| Crystal | System | Functional | Remark | net Ru gain per ALD cycle at a substrate temperature of 100 °C [atoms/nm²] |
|---|---|---|---|---|
| thermal ALD of ruthenium on (101̄1)-oriented ruthenium by sequential exposure to Ru(dmpd)2 and H₂O | doses: 10 Pa for 2 s then 100 Pa for 10 s, with 5 s purges, dmpd: 2,4-dimethylpentadienyl | a mean-field microkinetic model on rev-vdW-DF2 (worse than guessing on published processes) | this model missed its lab check; the model has no sink for the precursor's carbon, so any that stays limits growth; no growth of Ru, with solid C favoured; that may be false, as this functional puts deposition too far uphill | 0.00 |